{"compound": "lithium hydroxide (LiOH)", "space_group": "P4/nmm", "system": "2D sheet, 4 layers", "method": "PBE+D3(BJ)", "calculated smallest direct gap [eV]": 3.879}
{"compound": "BeZnSe2", "space_group": "I-42d", "method": "SCAN", "calculated smallest direct gap [eV]": 2.942}